Computed values

When hexagonal CuKTe in P6₃/mmc is calculated with r2SCAN+rVV10, the bulk modulus is 35 GPa. When trigonal Co₂O₆Pa in P3̄1m is calculated with HSE06, the sizes of the largest moments within atomic spheres (Co) is 0.98 μB. When CoB2O4 in C2/c is calculated with r2SCAN+U, the mean Bader basin volume (Co) is 9.0 Å³, the mean Bader basin volume (B) is 1.2 Å³ and the mean Bader basin volume (O) is 11.0 Å³. We ran r2SCAN + spin-orbit coupling on tetragonal Cd₂Cl₂F₅Rb₃ in I4/mmm and found that its valence spin splitting is 0.00 meV, its valence spin splitting coefficient α is 0.00 eV Å, its conduction spin splitting is 0.00 meV and its conduction spin splitting coefficient α is 0.00 eV Å.